First-principles data

F2KOSc (space group No. 123) by r2SCAN+rVV10 → magnetization M 0.00 Bohr magnetons per atom
BrFRa (space group No. 129) by DFT (r2SCAN) → magnetization M 0.00 Bohr magnetons per atom
LiCeB (space group P-62m) by DFT (r2SCAN) → magnetization M 0.00 Bohr magnetons per atom
AlLu3 (space group No. 221) by DFT (r2SCAN) → magnetization M 0.00 Bohr magnetons per atom
Cl7Ge2Li3 (space group No. 1) by DFT (PBEsol) → magnetization M 0.00 Bohr magnetons per atom
Hg3Se4Ta2 (space group No. 166) by r2SCAN+D4 → magnetization M 0.00 Bohr magnetons per atom
Na12Sn2Te3 (space group No. 164) by DFT (r2SCAN) → magnetization M 0.00 Bohr magnetons per atom
Rb2TeS4 (space group C2/m) by r2SCAN+rVV10 → magnetization M 0.00 Bohr magnetons per atom